Simulation summary

At the WC level, a neutral Ga interstitial in Co2Ga3 (P-3m1) (30-atom cell) shows a DOS within ~0.4 eV of EF of 0.623 states/eV per atom.